First-principles data

crystal  space group  functional  V/N [Å3/atom]
RePbF6  #166  r2SCAN  13.8
CdMg3Se2Te2  R3m  PBEsol  30.0
YScCu2Te4  P2/m  MACE-MPA-0+D3(BJ) (machine-learned potential)  25.8
GaBi  I4/m  r2SCAN  26.1